Simulation summary

one F atom on free-standing graphene with one N_4V_2 centre (a divacancy whose 4 rim atoms are N) was studied in rev-vdW-DF2 on r2SCAN+rVV10 geometries (remark: r2SCAN+rVV10 missed the one such barrier measured; the atom probably desorbs more easily than it passes; partly strain, at r2SCAN+rVV10's lattice constant), where its penetration barrier through the sheet from the landing site equals 2.07 eV.
A complex of a substitutional antimony impurity at the germanium site and an oxygen-site vacancy in rutile germanium(IV) oxide (most stable configuration of each charge state) was studied in DD-r2SCAN (remark: the pair may not be bound; not checked against measurements), where its P_min (q = +3, EF at VBM), lowest principal value of the elastic dipole tensor Pij (P > 0 for expansion) equals 7.2 eV, its intermediate principal double-force moment of the defect (elastic dipole, positive = expansive), charge +3, Fermi level at the top of the valence band equals 24.2 eV and its largest elastic dipole eigenvalue at charge +3, Fermi energy at the valence-band maximum (positive if the lattice expands) equals 25.4 eV.
A Zn atom (bonded to 5 O at 2.03 to 2.24 Å) in amorphous In-Ga-Zn-O (In:Ga:Zn = 1:3:6) (defect-free, melt-quenched sample 7) was studied in LAK on r2SCAN geometries (remark: such values missed their lab check; a learned potential made the glass), where its C_Q (e²qQ/h) of ⁶⁷Zn equals 18.2 MHz.
Within harmonic transition-state theory on RPBE//rev-vdW-DF2, the elementary step HCHO* → CH2* + O* on the Ru(0001) surface precovered by 3.1 Me-amd nm⁻² (1.59 nm² cell, Me-amd: N,N'-dimethylacetamidinate) is found to have a log₁₀ of the forward rate constant kf (s⁻¹) at 200 °C of 1.3, a log₁₀ of the forward rate constant kf (s⁻¹) at 300 °C of 3.4, a log₁₀ of the forward rate constant kf (s⁻¹) at 400 °C of 4.9 and a log10 kb (s⁻¹ per site, unit coverages) at 300 °C of -6.2.
Within r2SCAN with semicore states, an O atom (bonded to 3 In and 1 Zn at 1.97 to 2.27 Å) in non-crystalline In-Zn oxide of metal composition In:Zn = 2:1 (defect-free, melt-quenched sample 4) (remark: such values missed their lab check; a learned potential made the glass) is found to have an oxygen-17 quadrupolar coupling C_Q of -2.15 MHz.
Within HSE06 hybrid DFT, a V_O complex with 2 N replacing 2 neighboring O, near the a-Al2O3/a-InGa3Zn2O8 interface (0.7 Å deep in a-Al2O3, measured from interface 1) (remark: one site in one model; a metastable level; the glass itself may hold the carrier; the defect moves or rebonds away from this site; includes a wider rearrangement of the stack; an unsure charge correction; a broken-symmetry spin state; this method missed its lab check) is found to have a defect level (+5/+4) above EV of a-InGa3Zn2O8 of 0.43 eV.
the surface reaction N2H4(ads) → NH2NH(ads) + H(ads) on Cp-covered Rh(111) (1.3 Cp nm⁻²) (in-plane cell area 1.57 nm²) was studied in harmonic transition-state theory on r2SCAN+rVV10//rev-vdW-DF2 (remark: the same calculation in rev-vdW-DF2 missed its lab check on clean surfaces' barriers; the slab's lower magnetic state isn't used), where its log₁₀ of the forward rate constant kf (s⁻¹) at 200 °C equals 6.6, its log₁₀ of the forward rate constant kf (s⁻¹) at 300 °C equals 7.7, its log₁₀ of the forward rate constant kf (s⁻¹) at 400 °C equals 8.5 and its log10 kb (s⁻¹ per site, unit coverages) at 300 °C equals 2.2.
the gas-phase reaction TaF5(NH3) → TaF5 + NH3 was studied in a collision-limit estimate on ωB97M-V//PBE0-D3(BJ) (remark: not checked against measurements), where its upper-limit estimate of log10(k∞ / s⁻¹) at T = 200 °C equals 2.7, its upper-limit estimate of log10(k∞ / s⁻¹) at T = 300 °C equals 5.1 and its upper-limit estimate of log10(k∞ / s⁻¹) at T = 400 °C equals 6.8.
Within optB86b-vdW on r2SCAN geometries, Sn on Ta's site in Ta5N6 (P63/mcm) (the lowest of the inequivalent sites) (remark: not checked against measurements) is found to have a Sn impurity formation energy, referenced to bulk Sn and bulk Ta of 4.56 eV.
one V atom on free-standing monolayer 1H-WSe2 with a vacancy of one W and three of its Se neighbours (cut from the upper face) was studied in HSE06+rVV10 on r2SCAN+rVV10 geometries (remark: the same calculation in r2SCAN+rVV10 missed its lab check), where its E_ads at the most favorable site, referenced to the isolated atom, positive for binding equals 5.31 eV and its most favourable site energy, adatom on the perfect sheet taken as zero equals -4.09 eV.
Within binary-encounter-Bethe (BEB) theory on G0W0 levels//ωB97X-D3(BJ), gaseous Sn(OMe)2 (name: dimethoxotin) (remark: not checked against measurements) is found to have a total cross section for ionization by electron impact at 70 eV of 14.0 Å², a total cross section for ionization by electron impact at 100 eV of 13.6 Å², a total cross section for ionization by electron impact at 200 eV of 10.9 Å², a total cross section for ionization by electron impact at 500 eV of 6.44 Å² and a total cross section for ionization by electron impact at 1000 eV of 3.91 Å².
A Zn atom (bonded to 4 O; 3.09 Å from the defect) at an O vacancy holding one H (charge +1; as H on metal; the missing O was bonded to 1 In and 2 Zn; nearest metals Zn at 1.9 Å, Zn at 2.0 Å, In at 2.3 Å, Zn at 2.8 Å and Zn at 3.1 Å) in amorphous In-Ga-Zn-O (In:Ga:Zn = 5:1:6) was studied in LAK on r2SCAN geometries (remark: such values missed their lab check; a learned potential made the glass; includes a lasting rearrangement of the glass), where its C_Q (e²qQ/h) of ⁶⁷Zn equals 22.2 MHz.